Computed values

With r2SCAN+rVV10, we obtain for a (010)-oriented orthorhombic PmHg2Te surface (space group Cmcm, orthorhombic) an E_surf of 0.68 J/m2.
Calculations on monoclinic TlFe2Cl6 (space group C2/c, monoclinic) with DFT (r2SCAN) yield a formation energy per atom of -1.12 eV per atom.
With DFT (r2SCAN), we obtain for hexagonal GdTa7O19 (space group P-6c2, hexagonal) (remark: without scattering by spins) a directionally averaged lattice thermal conductivity κ_l at room temperature for a monoisotopic composition (Peierls–Boltzmann equation, r2SCAN) of 2.53 W/(m·K).
Calculations on orthorhombic Ce2ThO6 (space group Immm, orthorhombic) with DFT (r2SCAN) yield a bulk modulus of 193 GPa.
With r2SCAN+rVV10, we obtain for tetragonal LiSm2GaO (space group P4/mmm, tetragonal) a volumetric mass density of 6.89 g/cm3, an E_hull (compound itself excluded from the hull) of -42 meV atom⁻¹ and a D(E_F) of 0.20 per eV per atom.
Calculations on trigonal HoCrTeO6 (space group P-31c, trigonal) with r2SCAN+U+rVV10 yield a shear elastic modulus of 85 GPa and an elastic modulus of 218 GPa.
Calculations on orthorhombic Cs3IO5 (space group Cmcm, orthorhombic) with r2SCANh yield a computed E_g^dir of 3.84 eV, a computed E_g^SOC of 3.84 eV, a volumetric mass density of 5.07 g/cm3 and an E_hull (compound itself excluded from the hull) of -58 meV atom⁻¹.
With DFT (r2SCAN), we obtain for a (100)-oriented orthorhombic Dy11Ni4In9 surface (space group Cmmm, orthorhombic) (without spin polarization) a work function Φ of 2.99 eV.